DFT results

Crystal  Case  Functional  Remark  Core-level Cu 2p3/2 binding energy (from the Fermi level, calibrated to one measured line) [eV]  Core-level Cu 2p3/2 binding-energy shift (relative to the substrate's own line) [eV]  Initial-state part of the Cu 2p3/2 shift (relative to the substrate's own line) [eV]  Final-state (screening) part of the Cu 2p3/2 shift (relative to the substrate's own line) [eV]
bare (111)-oriented copper surface  surface Cu atom (bonded to 9 Cu, and to O of the adsorbate; 0.1 Å above the adsorbate-free surface's top heavy atom) beside intact adsorbed MeSO3H, 1.14 nm⁻² coverage  r²SCAN ΔSCF on r²SCAN+rVV10 geometries  its lab check passed, but had no case like this  932.42  -0.38  -0.39  0.01